MgHgS2 (P-4m2)
functional: r2SCAN+rVV10
magnetic moment: 0.00 μB per atom

Y3VO6 (R-3, rhombohedral)
functional: r2SCAN+U
remark: the magnetic order is undecided
magnetic moment: 0.20 μB per atom

lithium aluminum disulfide (I-42d, tetragonal)
functional: r²SCAN
magnetic moment: 0.00 μB per atom

NbRhGe (Pnma, orthorhombic)
functional: r²SCAN
magnetic moment: 0.00 μB per atom

GdBiO3 (R-3, rhombohedral)
functional: r²SCAN
magnetic moment: 0.00 μB per atom

Ba2SnSi2O8 (P4bm, tetragonal)
functional: r2SCAN+U
magnetic moment: 0.00 μB per atom

La4ZrN5 (C2/m)
functional: r²SCAN
magnetic moment: 0.00 μB per atom

MgCdO2 (Pna21)
functional: HSE
magnetic moment: 0.00 μB per atom

KPt2S3 (R-3m, rhombohedral)
functional: r²SCAN
magnetic moment: 0.00 μB per atom

LaV3O9 (P2_1/m, monoclinic)
functional: r2SCAN+D4
magnetic moment: 0.00 μB per atom

CuBe2GaS4 (I-4, tetragonal)
functional: r²SCAN
magnetic moment: 0.00 μB per atom

Rb2BaO2 (Pbcn, orthorhombic)
functional: r²SCAN
magnetic moment: 0.00 μB per atom

Y8P3S4 (R-3m, rhombohedral)
functional: r²SCAN
magnetic moment: 0.00 μB per atom

RaSnO3 (R-3m, rhombohedral)
functional: r²SCAN
magnetic moment: 0.00 μB per atom

Li5Fe5Cr2O12 (C2, monoclinic)
functional: r2SCAN+U
magnetic moment: 0.00 μB per atom

HgSbP (R3m, rhombohedral)
functional: rev-vdW-DF2
magnetic moment: 0.00 μB per atom